Calculated properties

[non-SCC DFTB (tight binding)] 3C-silicon carbide: energy relative to the R3m phase = -5.09 meV/atom